Computed values

Al4Cs6O9 in R-3m was studied in r2SCAN, where its EST(h⁺) equals 0.79 eV and its STH level depth equals 1.84 eV.